Simulation summary

compound; space group; case; functional; remark; result; lab value
discandium trisulfide; C2/c, No. 15; (010) face, 21.7-Å-thick slab; hybrid DFT (HSE06); -; computed energy gap 2.2 eV; bulk Sc2S3 (Fddd): band gap = 2.8 eV
AlCuSSe; Cc, No. 9; Al-site Sn, on 1 of 10 sublattice sites; DFT-PBEsol; doubtful: the moment doesn't fit the electron count, so bands are partly filled on this k-mesh; "net magnetic moment of the simulation cell (spin only) 0.889 μB; largest local magnetic moment (spin contribution) 0.129 μB"; -
GaAu2Mg; P63/mmc, No. 194; -; DFT (LDA); -; density of states within about 0.2 eV of the Fermi energy 0.215 states/eV per atom; -
AlMnB; C2/m, No. 12; neutral H at an interstitial site, cell size N_atoms = 36; DFT-PBEsol; -; density of states within about 0.4 eV of the Fermi energy 0.322 states/eV per atom; -
Sc2Zr2O7; C2/m; (110) surface, 5.3 Å film; DFT-PBEsol; -; surface energy σ 1.0 J/m²; -
Fe10PtMn; P1, No. 1; -; DFT-PBEsol; doubtful; average bond length from Pt to its 12 closest atoms 2.493 Å; -
Ru3Nb2Ti; P4/mmm, No. 123; (110) face, 8.6-Å-thick slab; r2SCAN+SOC; -; electron work function 4.4 eV; -
In2GeSTe2; P3m1, No. 156; -; DFT-PBEsol; -; softest optical mode frequency at q = 0 (negative if unstable) 56.06 1/cm; -
RuCr3; P4/mmm, No. 123; (110) face, 6.0-Å-thick slab; DFT-PBEsol; doubtful; electron work function 5.0 eV; -
Zr2TiN; Immm; neutral H interstitial, 36-atom cell, from the pure elements; r2SCAN+SOC; -; formation enthalpy -0.8 eV; -
La2Zn4GaAl3; P-4m2; -; hybrid DFT (HSE06); -; density of states within about 0.4 eV of the Fermi energy 0.245 states/eV per atom; -
ZnSc4; I4/mmm, No. 139; -; hybrid DFT (HSE06); -; density of states within about 0.4 eV of the Fermi energy 1.001 states/eV per atom; -
ZnPS3; -; neutral S monovacancy (site 2 of 3) in a sheet, cell size N_atoms = 30; DFT (LDA); doubtful; ionization energy 6.4 eV; -
AlTl2NaF6; Fm-3m, No. 225; neutral Al monovacancy, cell size N_atoms = 40; hybrid DFT (HSE06); -; "average outward relaxation of the first-neighbor shell around the defect 0.355 Å; greatest distance moved by any host atom 1.120 Å"; -
wolframite-type ScNbO4; P2/c; Er substituting for Nb, 1 in 4; DFT-PBEsol; -; "net magnetic moment of the simulation cell (spin only) 5 μB; largest local magnetic moment (spin contribution) 3.126 μB"; -
Pt2Al; Pnma; Cd substituting for Al, 1 in 8; DFT (r2SCAN); -; density of states within about 0.4 eV of the Fermi energy 0.362 states/eV per atom; -